DFT results

crystal	space group	system	theory	rate at which polar phonons scatter holes in the pure crystal at 600 K [per ps]	Seebeck coefficient with 10¹⁹ holes per cm³ at 600 K by AMSET [μV/K]
ZnSb$_{2}$	P4$_{1}$2$_{1}$2	temperature: 600, bands: hse06, carriers: holes, doping: 19	AMSET without the carriers' screening of phonons (r2SCAN's bands fitted to HSE06's, with spin-orbit coupling)	12.8	359
SbAsTe$_{3}$	R3m	temperature: 600, bands: hse06, carriers: holes, doping: 19	AMSET without the carriers' screening of phonons (r2SCAN's bands fitted to HSE06's, with spin-orbit coupling)	42.0	222
PbLaInTe$_{3}$	Imm2	temperature: 600, bands: hse06, carriers: holes, doping: 19	AMSET without the carriers' screening of phonons (r2SCAN's bands fitted to HSE06's, with spin-orbit coupling)	177.8	376